Compound, Case, Method, Remark, "ΔBE of C 1s with respect to C bonded to O and 2 C in isolated acetylacetone (C-O 1.25 Å, C-C 1.43 to 1.50 Å) [eV]", "Final-state (screening) part of the C 1s shift (relative to C bonded to O and 2 C in gaseous Hacac, C-O 1.25 Å, C-C 1.43 to 1.50 Å) [eV]"
clean silicon (111) surface with its 2×2 adatom–rest-atom reconstruction, "C atom (in C5H7O2; bonded to O and 2 C; one of 2 alike) of reacted acetylacetone (enol) (split into C5H7O2 (on Si) and H (on Si)), θ = 0.65 nm⁻²", r²SCAN ΔSCF on r²SCAN+rVV10 geometries, "not checked against measurements; the real surface's full reconstruction is left out; other products may be lower; less sure, as electrons probably drifted into a level that the hole pulls down", -1.79, -3.64